Computed values

r²SCAN+rVV10 + transition-state theory with a kT/h prefactor run on regular Ge–Ge pair bond in the near-interface region of GeO2 on Ge(001), 1.1 Å into the Ge from interface 1, total charge 0, reaction: among the atoms of Ge-Ge + NH3, a step that breaks Ge-Ge, Ge-Ge, Ge-N and N-H and forms Ge-H, Ge-N and Ge-H (remark: one path at one site in one model; a more direct path may be much lower; not checked against measurements) finished: log10(k_forward [s⁻¹]), ZPE included, at 125 °C = -23.8, log10(k_forward [s⁻¹]), ZPE included, at 400 °C = -8.6, log10(k_rev/s⁻¹) with zero-point energy correction at 125 °C = 6.9, log10(k_rev/s⁻¹) with zero-point energy correction at 400 °C = 9.6
HSE06 + transition-state theory with a kT/h prefactor run on a Ge dangling bond (backed by two Si and one Ge) near the interface of SiO2 on relaxed Si0.25Ge0.75(001), 1.4 Å into the Si0.25Ge0.75 from interface 1, total charge 0, reaction: Ge• + HF → Ge-F + H (remark: one path at one site in one model; the released atom ends up bonded, not free; not checked against measurements) finished: log10(k_forward [s⁻¹]), ZPE included, at 125 °C = -6.4, log10(k_forward [s⁻¹]), ZPE included, at 400 °C = 1.7, log10(k_rev/s⁻¹) with zero-point energy correction at 125 °C = -2.0, log10(k_rev/s⁻¹) with zero-point energy correction at 400 °C = 4.3
HSE06 + transition-state theory with a kT/h prefactor run on a Si dangling bond (backed by two Si and one O) near the interface of Al2O3 on Si(001), 0.6 Å into the Si from interface 2, the lower (001) face of Si against Al2O3, total charge +1, reaction: Si-H + H in a bond of the channel → bare Si + H2 (remark: one path at one site in one model; this method missed its lab check) finished: log10(k_forward [s⁻¹]), ZPE included, at 125 °C = 1.3, log10(k_forward [s⁻¹]), ZPE included, at 400 °C = 6.3, log10(k_rev/s⁻¹) with zero-point energy correction at 125 °C = 2.2, log10(k_rev/s⁻¹) with zero-point energy correction at 400 °C = 6.8
LC-ωPBE + transition-state theory with a kT/h prefactor run on N dangling bond (backed by two Si) near the interface of Si3N4 on the polar faces of Al0.25Ga0.75N, 2.7 Å into the amorphous Si3N4 from interface 1, the metal face, (0001), of Al0.25Ga0.75N against Si3N4, total charge 0, reaction: N• + H2 → N-H + H (remark: one path at one site in one model; the dangling bond's spin starts on another atom; the released atom ends up bonded, not free; more than one step, with one saddle converged; not checked against measurements) finished: log10(k_forward [s⁻¹]), ZPE included, at 125 °C = 9.1, log10(k_forward [s⁻¹]), ZPE included, at 400 °C = 10.9, log10(k_rev/s⁻¹) with zero-point energy correction at 125 °C = -12.3, log10(k_rev/s⁻¹) with zero-point energy correction at 400 °C = -1.8
r²SCAN + transition-state theory with a kT/h prefactor run on an O vacancy near the interface of nitrided SiO2 on Si(001), 0.2 Å into the amorphous SiO2 from interface 1, total charge 0, reaction: Si-Si + H2 → Si-H + H-Si (remark: one path at one site in one model; an end point may not be fully relaxed; not checked against measurements) finished: log10(k_forward [s⁻¹]), ZPE included, at 125 °C = -4.0, log10(k_forward [s⁻¹]), ZPE included, at 400 °C = 3.1, log10(k_rev/s⁻¹) with zero-point energy correction at 125 °C = -7.5, log10(k_rev/s⁻¹) with zero-point energy correction at 400 °C = 1.1
HISS + transition-state theory with a kT/h prefactor run on regular Ga-O bonding site near the all-amorphous interface of HfO2 on InGa3Zn2O8, 1.6 Å into the amorphous InGa3Zn2O8 from interface 2, total charge 0, reaction: Ga-O + H2O → Ga-OH + H-O (remark: one path at one site in one model; not checked against measurements) finished: log10(k_forward [s⁻¹]), ZPE included, at 125 °C = -13.7, log10(k_forward [s⁻¹]), ZPE included, at 400 °C = -2.6, log10(k_rev/s⁻¹) with zero-point energy correction at 125 °C = -11.0, log10(k_rev/s⁻¹) with zero-point energy correction at 400 °C = -1.0
HISS + transition-state theory with a kT/h prefactor run on an O vacancy near the interface of amorphous Al2O3 on amorphous In3GaZn2O8, 1.4 Å into the amorphous Al2O3 from interface 2, total charge +2, reaction: H in the O vacancy + H on a nearby anion → the vacancy + H2 (remark: one path at one site in one model; the reactants have a lower arrangement; not checked against measurements) finished: log10(k_forward [s⁻¹]), ZPE included, at 125 °C = -2.9, log10(k_forward [s⁻¹]), ZPE included, at 400 °C = 3.8
LC-ωPBE + transition-state theory with a kT/h prefactor run on near-interface C dangling bond (top-layer C_Si, three C–C back bonds) in model 4 of polar-face 4H-SiC/SiO2, 0.9 Å into the 4H-SiC from interface 1, the Si face, (0001), of 4H-SiC against SiO2, total charge 0, reaction: C• + H2 → C-H + H (remark: one path at one site in one model; the same calculation in HSE06 missed its lab check) finished: log10(k_forward [s⁻¹]), ZPE included, at 125 °C = 6.6, log10(k_forward [s⁻¹]), ZPE included, at 400 °C = 9.4, log10(k_rev/s⁻¹) with zero-point energy correction at 125 °C = 10.1, log10(k_rev/s⁻¹) with zero-point energy correction at 400 °C = 11.5
HSE06 + transition-state theory with a kT/h prefactor run on O vacancy in the vicinity of the a-SiO2/a-Hf0.5Zr0.5O2 interface, 1.2 Å into the amorphous Hf0.5Zr0.5O2 from interface 1, total charge +1, reaction: H in the O vacancy → the vacancy + H on a nearby anion (remark: one path at one site in one model; not checked against measurements) finished: log10(k_forward [s⁻¹]), ZPE included, at 125 °C = -24.3, log10(k_forward [s⁻¹]), ZPE included, at 400 °C = -8.8, log10(k_rev/s⁻¹) with zero-point energy correction at 125 °C = 7.1, log10(k_rev/s⁻¹) with zero-point energy correction at 400 °C = 9.7
r²SCAN + transition-state theory with a kT/h prefactor run on V_O defect in the interface region of a-SiO2 on a-InGaZnO4, interface model 2, 5.3 Å into the amorphous SiO2 from interface 2, total charge 0, reaction: Si-Si + H2 → Si-H + H-Si (remark: one path at one site in one model; may include a change elsewhere in the stack; not checked against measurements) finished: log10(k_forward [s⁻¹]), ZPE included, at 125 °C = -7.4, log10(k_forward [s⁻¹]), ZPE included, at 400 °C = 1.1, log10(k_rev/s⁻¹) with zero-point energy correction at 125 °C = -30.2, log10(k_rev/s⁻¹) with zero-point energy correction at 400 °C = -12.3
r²SCAN+rVV10 + transition-state theory with a kT/h prefactor run on normal Si–Si bond in the vicinity of the Si0.75Ge0.25(001)/SiO2 interface (Si0.75Ge0.25 at the in-plane lattice constant of Si), 1.6 Å into the Si0.75Ge0.25 from interface 1, total charge 0, reaction: Si-Si + NH3 → Si-NH2 + H-Si (remark: one path at one site in one model; the start differs between HSE06 and r2SCAN; not checked against measurements) finished: log10(k_forward [s⁻¹]), ZPE included, at 125 °C = -15.0, log10(k_forward [s⁻¹]), ZPE included, at 400 °C = -3.3
HISS + transition-state theory with a kT/h prefactor run on a Ge dangling bond (backed by two Si and one Ge) near the interface of SiO2 on relaxed Si0.5Ge0.5(001), 0.9 Å into the Si0.5Ge0.5 from interface 1, total charge 0, reaction: Ge• + H2O → Ge-OH + H (remark: one path at one site in one model; the released atom ends up bonded, not free; not checked against measurements) finished: log10(k_forward [s⁻¹]), ZPE included, at 125 °C = 0.1, log10(k_forward [s⁻¹]), ZPE included, at 400 °C = 5.6
r²SCAN + transition-state theory with a kT/h prefactor run on vacant O site near the interface of the HfO2/SiO2 stack on the (001) face of Si, 4.5 Å into the amorphous HfO2 from interface 2, the first interface of SiO2 with HfO2, total charge 0, reaction: the O vacancy + H2 → 2 H on its cations (remark: one path at one site in one model; not checked against measurements) finished: log10(k_forward [s⁻¹]), ZPE included, at 125 °C = 10.1, log10(k_forward [s⁻¹]), ZPE included, at 400 °C = 11.5, log10(k_rev/s⁻¹) with zero-point energy correction at 125 °C = -10.7, log10(k_rev/s⁻¹) with zero-point energy correction at 400 °C = -0.8
RPBE + transition-state theory with a kT/h prefactor run on Ga dangling bond back-bonded to three N atoms near the Al2SiO5/GaN(0001) interface, 0.9 Å into the GaN from interface 1, the Ga face, (0001), of GaN against Al2SiO5, total charge 0, reaction: Ga• + H2 → Ga-H + H (remark: one path at one site in one model; the released atom ends up bonded, not free; not checked against measurements) finished: log10(k_forward [s⁻¹]), ZPE included, at 125 °C = 6.5, log10(k_forward [s⁻¹]), ZPE included, at 400 °C = 9.3
HISS + transition-state theory with a kT/h prefactor run on regular Si-O bond near the interface of Si4O5N2 on Si(001), 0.7 Å into the Si from interface 1, total charge 0, reaction: Si-O + HF → Si-F + H-O (remark: one path at one site in one model; not checked against measurements) finished: log10(k_forward [s⁻¹]), ZPE included, at 125 °C = 8.7, log10(k_forward [s⁻¹]), ZPE included, at 400 °C = 10.6, log10(k_rev/s⁻¹) with zero-point energy correction at 125 °C = -6.8, log10(k_rev/s⁻¹) with zero-point energy correction at 400 °C = 1.5
HSE06 + transition-state theory with a kT/h prefactor run on an O vacancy near the interface of amorphous Y2O3 on amorphous SiO2, 1.3 Å into the amorphous Y2O3 from interface 1, total charge +1, reaction: H in the O vacancy → the vacancy + H on a nearby anion (remark: one path at one site in one model; not checked against measurements) finished: log10(k_forward [s⁻¹]), ZPE included, at 125 °C = -21.9, log10(k_forward [s⁻¹]), ZPE included, at 400 °C = -7.5
r²SCAN + transition-state theory with a kT/h prefactor run on Si dangling bond back-bonded to two Si and one O near the HfO2/Si(001) interface, 0.4 Å into the Si from interface 1, the upper (001) face of Si against HfO2, total charge +1, reaction: among the atoms of Si-H + H in a bond of the channel, a step that breaks Si-H, Si-O and Si-H and forms Si-Si, Si-H, O-H and Hf-O (remark: one path at one site in one model; a more direct path may be much lower; not checked against measurements) finished: log10(k_forward [s⁻¹]), ZPE included, at 125 °C = -21.5, log10(k_forward [s⁻¹]), ZPE included, at 400 °C = -7.2, log10(k_rev/s⁻¹) with zero-point energy correction at 125 °C = -9.2, log10(k_rev/s⁻¹) with zero-point energy correction at 400 °C = 0.1
r²SCAN + transition-state theory with a kT/h prefactor run on oxygen vacancy (V_O) in the vicinity of the Al2O3/GaN(0001) interface, 0.8 Å into the amorphous Al2O3 from interface 1, the Ga face, (0001), of GaN against Al2O3, total charge 0, reaction: the O vacancy + H2 → 2 H on its cations (remark: one path at one site in one model; not checked against measurements) finished: log10(k_forward [s⁻¹]), ZPE included, at 125 °C = -1.7, log10(k_forward [s⁻¹]), ZPE included, at 400 °C = 4.5, log10(k_rev/s⁻¹) with zero-point energy correction at 125 °C = -13.2, log10(k_rev/s⁻¹) with zero-point energy correction at 400 °C = -2.3
HISS + transition-state theory with a kT/h prefactor run on O vacancy in the vicinity of the a-InGaZnO4/a-HfO2 interface, 0.5 Å into the amorphous InGaZnO4 from interface 2, total charge +1, reaction: H in the O vacancy → the vacancy + H on a nearby anion (remark: one path at one site in one model; not checked against measurements) finished: log10(k_forward [s⁻¹]), ZPE included, at 125 °C = -7.8, log10(k_forward [s⁻¹]), ZPE included, at 400 °C = 0.9
r²SCAN + transition-state theory with a kT/h prefactor run on As dangling bond (backed by two Ga and one As) near the interface of Al2O3 on As-terminated GaAs(001), 1.2 Å into the GaAs from interface 1, the upper As-terminated (001) face of GaAs against Al2O3, total charge +1, reaction: As-H + H in a bond of the channel → bare As + H2 (remark: one path at one site in one model; a route with other bond changes is lower; the bonds that change differ from those named; not checked against measurements) finished: log10(k_forward [s⁻¹]), ZPE included, at 125 °C = -10.9, log10(k_forward [s⁻¹]), ZPE included, at 400 °C = -0.9
HISS + transition-state theory with a kT/h prefactor run on unsaturated bond on a Si atom bonded to three other Si atoms, close to the interface of Si2N2O on Si(001), 1.0 Å into the Si from interface 2, total charge 0, reaction: Si• + H2 → Si-H + H (remark: one path at one site in one model; the released atom ends up bonded, not free; an end point may not be fully relaxed; the same calculation in HSE06 missed its lab check) finished: log10(k_forward [s⁻¹]), ZPE included, at 125 °C = 3.7, log10(k_forward [s⁻¹]), ZPE included, at 400 °C = 7.7
RPBE + transition-state theory with a kT/h prefactor run on a regular Zn-O bond near the interface of amorphous HfO2 on amorphous In3GaZn2O8, 0.9 Å into the amorphous HfO2 from interface 1, total charge 0, reaction: Zn-O + H2 → Zn-H + H-O (remark: one path at one site in one model; the bonds that change differ from those named; not checked against measurements) finished: log10(k_forward [s⁻¹]), ZPE included, at 125 °C = 0.8, log10(k_forward [s⁻¹]), ZPE included, at 400 °C = 6.0, log10(k_rev/s⁻¹) with zero-point energy correction at 125 °C = 6.0, log10(k_rev/s⁻¹) with zero-point energy correction at 400 °C = 9.0
HSE06 + transition-state theory with a kT/h prefactor run on a Ga dangling bond (backed by three N) near the interface of SiO2 on the polar faces of GaN, 0.7 Å into the GaN from interface 1, the Ga face, (0001), of GaN against SiO2, total charge 0, reaction: among the atoms of Ga• + HF, a step that breaks N-Ga, Ga-F and O-H and forms Ga-H, Ga-F and Ga-O (remark: one path at one site in one model; a more direct path may be much lower; more than one step, with one saddle converged; not checked against measurements) finished: log10(k_forward [s⁻¹]), ZPE included, at 125 °C = -9.0, log10(k_forward [s⁻¹]), ZPE included, at 400 °C = 0.2, log10(k_rev/s⁻¹) with zero-point energy correction at 125 °C = 7.1, log10(k_rev/s⁻¹) with zero-point energy correction at 400 °C = 9.7
r²SCAN+rVV10 + transition-state theory with a kT/h prefactor run on S vacancy near the a-SiO2/monolayer-MoS2 interface, 1.5 Å into the monolayer MoS2 from interface 1, total charge +1, reaction: H in the S vacancy → the vacancy + H on a nearby anion (remark: one path at one site in one model; may include a change elsewhere in the stack; not checked against measurements) finished: log10(k_forward [s⁻¹]), ZPE included, at 125 °C = -8.3, log10(k_forward [s⁻¹]), ZPE included, at 400 °C = 0.6, log10(k_rev/s⁻¹) with zero-point energy correction at 125 °C = -0.8, log10(k_rev/s⁻¹) with zero-point energy correction at 400 °C = 5.1